Calculated properties

gas-phase dissociative ionization e⁻ + PH(NMe2) → PH + NMe2⁺ (rearranged) + 2 e⁻ by B2GP-PLYP-D3(BJ)//ωB97X-D3(BJ) (remark: not checked against measurements) -> thermochemical threshold at 0 K 8.64 eV
gas-phase dissociative ionization e⁻ + Ir(NMe2)2 → Ir(NMe2) + NMe2⁺ (rearranged) + 2 e⁻ by ωB97M-V//ωB97X-D3(BJ) (remark: not checked against measurements) -> thermochemical threshold at 0 K 9.05 eV